DFT results

Crystal; Symmetry; Functional; Result
SrIrSb; C2/m; r²SCAN+rVV10; "size of the Ir NMR quadrupolar coupling CQ 552 MHz; highest nuclear quadrupole resonance frequency of iridium 294 MHz"
Y2NiIrAl4; Amm2; r²SCAN; "size of the Ir NMR quadrupolar coupling CQ 37.1 MHz; highest nuclear quadrupole resonance frequency of iridium 20.4 MHz"
Cs4HgCl6; P4/mnc; r²SCAN+rVV10; "size of the Hg NMR quadrupolar coupling CQ 395 MHz; highest nuclear quadrupole resonance frequency of mercury 197 MHz"
La2RuIr3Si4; P-4m2; r²SCAN; "size of the Ru NMR quadrupolar coupling CQ 16.3 MHz; highest nuclear quadrupole resonance frequency of ruthenium 4.89 MHz"
ScAu2Zn; P4/mmm; r²SCAN; "size of the Au NMR quadrupolar coupling CQ 100 MHz; highest nuclear quadrupole resonance frequency of gold 50.0 MHz"
SrZnPu2N4; Cmcm; r²SCAN; "size of the Zn NMR quadrupolar coupling CQ 10.9 MHz; highest nuclear quadrupole resonance frequency of zinc 3.11 MHz"
Zr3NiIr2ZnIn2; Amm2; r²SCAN; "size of the Ir NMR quadrupolar coupling CQ 690 MHz; highest nuclear quadrupole resonance frequency of iridium 348 MHz"
CsK2OsO4; I-4m2; r²SCAN; "size of the Os NMR quadrupolar coupling CQ 1345 MHz; highest nuclear quadrupole resonance frequency of osmium 690 MHz"
La3IrPt2Ga3; P-62m; r²SCAN; "size of the Ir NMR quadrupolar coupling CQ 411 MHz; highest nuclear quadrupole resonance frequency of iridium 206 MHz; Vzz at the Pt nucleus 32.0 ×10²¹ V/m²; quadrupole asymmetry parameter for platinum 0.00"
NiAuSi2; P-3m1; r²SCAN; "size of the Au NMR quadrupolar coupling CQ 409 MHz; highest nuclear quadrupole resonance frequency of gold 204 MHz"
K2BaHgBi2; Pmc2_1; r²SCAN+rVV10; "size of the Hg NMR quadrupolar coupling CQ 88.3 MHz; highest nuclear quadrupole resonance frequency of mercury 50.0 MHz"
Co2IrSb6; P-31m; r²SCAN; "size of the Ir NMR quadrupolar coupling CQ 40.2 MHz; highest nuclear quadrupole resonance frequency of iridium 20.1 MHz"